First-principles data

Compound & Case & Method & Remark & PKa at 25 °C \\
\hline
aqueous protolytic equilibrium [Co(HO$_2$)(H$_2$O)$_5$]²⁺ ⇄ [Co(O$_2$)(H$_2$O)$_5$]⁺ + H⁺ & ligand, in any protonation state: peroxide & r2SCAN-D4/SMD//B3LYP-D4 with 12 explicit outer waters & the same calculation in ωB97M-V/SMD missed its lab check; the method's mean absolute error on like measurements is 2.6 log units; a ligand is largely a radical, so the oxidation state is only formal & -2.6 \\